Compound; Symmetry; System; Theory; Work function [eV]
Zr2Ge; -; (100) thin film, ~8 Å thick, outermost Ge replaced by Sn; r2SCAN; 3.96
TaTi8(110) slab; No. 139; thickness t = 6.1 Å; HSE06; 3.94